Calculated properties

VHf3N (Pm-3m, #221) was studied in HSE06 (remark: doubtful: a missing or small moment may come from starting with too little spin, or none), where its density of states within about 0.2 eV of the Fermi level equals 0.471 states/eV per atom.